Calculated properties

Within DFT-HSE06, BaSr(CN2)2 [P4/nbm] is found to have a calculated lowest direct bandgap of 3.98 eV and a calculated band gap including spin-orbit coupling of 3.99 eV.
The (101) surface of Rh2SiAs [Pmn21] (slab: large) was studied in BEEF-vdW, on RPBE's structures, where its H adsorption energy (BEEF-vdW) equals -0.50 eV, its S adsorption energy (BEEF-vdW) equals -0.95 eV and its hydrogen adsorption energy minus sulfur adsorption energy with the BEEF-vdW functional equals 0.45 eV.
Within DFT-r2SCAN, Ni12Zn9Sn2Ge [Cm] is found to have a calculated band-gap energy of 0.0 eV.
Within DFT-r2SCAN, NaLa7Zr6N14 [R-3] is found to have a ΔE_f of -1.6 eV atom⁻¹.
Within DFT-r2SCAN, the (010) surface of Lu12Zr10GeSiO42 [Cm] is found to have a γ_surf of 1.4 J/m².
Within DFT-r2SCAN, TiSi2O6 [C2/c] is found to have a density of 3.17 g/cm³ and an E_coh per atom of 6.55 eV atom⁻¹.
Within r2SCAN+U, Ni5OF8 [Immm] is found to have a B_0 of 95 GPa.
Ba2NiNbO6 [P63mc] was studied in r2SCAN+U, where its rigidity modulus equals 79 GPa and its Young's modulus equals 200 GPa.
Co3Ni2BeGe3 [P63/mcm] was studied in DFT-r2SCAN (remark: the magnetic order is undecided), where its magnetization M equals 0.3 μB/atom.
Within r2SCAN+rVV10, Mg2RuBr6 [R-3] is found to have a magnetization M of 0.0 μB/atom.
PtIn [P213] (no spin) was studied in DFT-r2SCAN, where its density equals 14.31 g/cm³, its E_coh per atom equals 4.55 eV atom⁻¹ and its density of states at the Fermi level equals 0.279 per eV per atom.
CaNiSi2 [Cmcm] was studied in DFT-PBEsol, where its atomic volume equals 16 Å3/atom.